{"compound": "amorphous InGaZnO4 of low density (4.75 g/cm³)", "system": "O atom (neighbours Ga at 1.88 Å (which has 4 O), In at 2.04 Å (4 O), In at 2.19 Å (4 O); 3.09 Å from the defect) at an O vacancy (charge +2; the missing O was bonded to 1 In, 1 Ga and 1 Zn; nearest metals In at 2.4 Å, Zn at 2.5 Å, Ga at 3.0 Å, Ga at 3.4 Å and Zn at 3.8 Å)", "method": "DFT-r2SCAN", "remark": "such values missed their lab check; a learned potential made the glass; includes a lasting rearrangement of the glass", "quadrupole coupling C_Q of ¹⁷O [MHz]": 4.68, "field-gradient asymmetry η": 0.80}
{"compound": "B at the (10-12)[1-210] symmetric tilt grain boundary in hcp Ru", "system": "one solute atom per 0.69 nm²", "method": "DFT-r2SCAN", "remark": "only its sign was checked against measurements", "Rice-Wang change in the work of separation per solute atom (negative if embrittling) (solute at its most stable site on either fracture surface) [eV]": -1.09, "change in the work of separation per area (solute at its most stable site on either fracture surface) [J/m²]": -0.25}